Computed values

When an isolated neutral B–Mo atom pair (lowest state found, classical two-body scattering using the repulsive portion of V(R), COM collision energy) is calculated with scalar-relativistic CCSD(T) (remark: not checked against measurements), the momentum-transfer cross section (at 100 eV) is 2.35 Å², the momentum-transfer cross section (at 300 eV) is 1.34 Å², the momentum-transfer cross section (at 1000 eV) is 0.609 Å² and the momentum-transfer cross section (at 3000 eV) is 0.260 Å². When C₂H₂ on Si(100)-(2×1) with each dimer atom capped by a single Cl (coverage 0.85 per nm², reacted: C2H2Cl (with Cl from the surface, on Si)) is calculated with rev-vdW-DF2//r2SCAN+rVV10 (remark: not checked against measurements; other products may be lower), the reactive adsorption energy from the gas (negative if exothermic) is -0.87 eV. When the band of the Si-N stretch of NH2 bonded to Hf and Si (mixed with the motion of the slab's own bonds; 4 modes per cell) at the reacting site after the step N-H* + Hf(OMe)4 → N-Hf(OMe)3* + MeOH on β-Si₃N₄(0001) surface terminated with 6.0 NH₂ and 6.0 NH per nm² (in-plane cell area of 1.5 nm²) is calculated with rev-vdW-DF2 (remark: such values missed their lab check in r2SCAN+rVV10; the product may have lower forms), the harmonic wavenumber (intensity-weighted mean) is 798 cm-1. When a free-standing (110) film of 3 cation layers cut from polar orthorhombic (Pca21) ZrO2 (polar axis c, bare) is calculated with r2SCAN+rVV10 (remark: not checked against measurements; the film left that phase as it relaxed, and what it became depends on the search), the mean bond length of O bound to 2 cations (at the surface) is 2.00 Å, the mean Bader charge of O bound to 2 cations (at the surface) is -1.24 e, the mean bond length of O bound to 3 cations (at the surface) is 2.14 Å and the mean Bader charge of O bound to 3 cations (at the surface) is -1.33 e. When an O atom (neighbours Ga at 2.03 Å (which has 5 O), In at 2.03 Å (4 O), In at 2.14 Å (5 O), In at 2.39 Å (7 O); 2.75 Å from the defect) at an O vacancy (charge +2; the missing O was bonded to 3 In and 1 Zn; nearest metals In at 2.4 Å, Zn at 2.5 Å, In at 2.6 Å, In at 2.6 Å and In at 3.4 Å) in amorphous InGaZnO_x (In/Ga/Zn molar ratio 2/1/1) is calculated with LAK on r2SCAN geometries (remark: such values missed their lab check; a learned potential made the glass), the quadrupole coupling C_Q of ¹⁷O is 3.47 MHz and the field-gradient asymmetry η is 0.43. When MoCl5 adsorbed on a full inhibitor layer of HCOOH (bound by HCOOH → CHO2* + ½ H2; 5.6 per nm²), less one molecule per cell, on clean TiN(100) surface (A = 1.78 nm² per cell) is calculated with r2SCAN+rVV10, the shortest distance from the molecule's Cl to the surface's Ti is 2.43 Å, the height of the precursor's Mo above the undisturbed layer's top heavy atom is 1.6 Å and the net Bader charge of the adsorbed molecule is -1.19 e. When the gas-phase reaction Al(CH3CH(CH2)CH3)2(Me-amd) → Al(CH3CH(CH2)CH3)(Me-amd)(CH2) + CH3CHCH3 (Me-amd: N,N'-dimethylacetamidinate) is calculated with optB88-vdW//PBE0-D3(BJ) (remark: not checked against measurements), the reaction enthalpy at 298 K is 325.5 kJ/mol. When a carbon divacancy in 4H-carborundum (C(k) and C(k) sites, total magnetization 1 μ_B (q = +1) and 0 μ_B (q = 0)) is calculated with HSE06 + one-dimensional multiphonon theory (remark: other routes probably dominate; such values missed their lab check badly, and real capture can be far faster), the direct multiphonon capture cross-section at 300 K (hole capture at charge 0) is 4.8e-21 cm², the direct multiphonon capture cross-section at 150 K (hole capture at charge 0) is 3.5e-21 cm², the direct multiphonon capture cross-section at 450 K (hole capture at charge 0) is 1e-20 cm², the direct multiphonon capture coefficient at 300 K (hole capture at charge 0) is 4.4e-14 cm³/s and the activation energy of the capture cross-section near 300 K (hole capture at charge 0) is 0.03 eV.